DFT results

## PuMnRbO₆ [#149]
r2SCAN results
in-plane electron effective mass m*ab: 5.0 m₀

## AgSrBa [#107]
r2SCAN results
mean Bader atomic volume of barium: 39.6 Å^3
mean Bader atomic volume of strontium: 37.3 Å^3
mean Bader atomic volume of silver: 45.4 Å^3

## potassium trifluoromethoxide [#14]
r2SCAN results
electric field gradient (EFG) Vzz at oxygen nuclei: 11.9 ×10²¹ V/m²
asymmetry parameter η of the O EFG tensor: 0.07
O quadrupolar coupling constant CQ (absolute value): 7.36 MHz
highest ν_NQR(O): 2.20 MHz

## CoZnF₆ [#148]
r2SCAN+U results
largest sphere-integrated spin magnetic moment: 0.93 Bohr magnetons

## Mo₁₃ScP₉ [#187]
r2SCAN results
optical absorption per unit volume of a small spherical particle in water between 400 and 700 nm: 12 μm²/μm³
optical absorption per unit volume of a small spherical particle in water between 700 and 1350 nm: 3.9 μm²/μm³

## Cr₂ScFrO₈ [#147]
r2SCAN+U results
theoretical VBM–CBM gap: 2.8 eV

## Ga₉Cu₂Ca₃ [#71]
r2SCAN results
ρλ along the worst axis: 44.1 ×10⁻¹⁶ Ω m²

## Ga₂Mg₃Ba [#12]
r2SCAN results
hyperbolic spectral bandwidth Δ(ħω): 0.00 eV
average imaginary part of the interband relative permittivity (800–2500 nm): 30

## silver metaborate [#15]
r2SCAN+rVV10 results
mean Bader atomic volume of silver: 20.3 Å^3
mean Bader atomic volume of boron: 1.2 Å^3
mean Bader atomic volume of oxygen: 13.1 Å^3

## Bi₄Pt₃ [#12]
r2SCAN results
optical absorption per unit volume of a small spherical particle in water between 400 and 700 nm: 16 μm²/μm³
optical absorption per unit volume of a small spherical particle in water between 700 and 1350 nm: 3.4 μm²/μm³

## ScAg₂F₆ [#58]
HSE06 results
theoretical VBM–CBM gap: 0.4 eV

## TiCl₄·5H₂O [#15]
r2SCAN+rVV10 results
distance to the convex hull: 0.0 meV/atom
atomisation energy per atom: 3.71 eV/atom
D_calc: 1.96 g/cm3

## InYb₂Ge₂ [#127]
r2SCAN results
real part of the dielectric function at 633 nm: 2.1
imaginary relative permittivity (2nk) at 633 nm: 17

## Zr2Pd4Zn3 [C2/m]
r2SCAN results
interband contribution to ε2 at 3 eV: 15
interband contribution to ε2 at 5 eV: 10

## CuPd₄Co [#123]
r2SCAN results
d(log moment)/d(log volume): -0.40
bulk modulus under hydrostatic loading: 169 GPa

## Sn₈Ag₄Ba₃ [#12]
r2SCAN results
formation energy per atom: -0.4 eV/atom